Simulation summary

monoclinic zirconia (P21/c), hafnium–lanthanum defect pair (Hf_Zr–La_Zr), charge 0, spin 1/2, about C1 symmetry, nucleus: Zr with 7 O at 2.01 to 2.35 Å, 2.12 Å from the atom with the most spin by DD-PBE0 on HSE06 geometries (remark: a lower, rearranged state exists) -> ⁹¹Zr quadrupole coupling constant CQ -43.8 MHz, atomic spin population (Voronoi partitioning) -0.014 electrons